Computed values

La-doped tetragonal (P42/nmc) Hf₀.₅Zr₀.₅O₂ with La on 12.5% of cation sites and compensating vacancies on 3.12% of O sites, epitaxially strained to the (001) plane of the polar phase at 0% biaxial strain, in its own lowest-energy orientation, single Hf₁₄Zr₁₄La₄O₆₂ SQS by DFT (LDA) (remark: not checked against measurements; the tetragonal cell is distorted, and is tetragonal only on average) → shortest edge of the pseudocubic cell 5.067 Å, middle edge of the pseudocubic cell 5.093 Å, longest edge of the pseudocubic cell 5.228 Å
oxygen-deficient m-HfO₂, S.G. P21/c, 1.56% of the oxygen sublattice vacant without charge compensation, constrained to polar-phase (111) (ε_biaxial = 0%), own most stable orientation, Hf₃₂O₆₃ per cell by DFT-r2SCAN (remark: not checked against measurements; the monoclinic phase is strongly distorted) → shortest edge of the pseudocubic cell 5.057 Å, middle edge of the pseudocubic cell 5.174 Å, longest edge of the pseudocubic cell 5.403 Å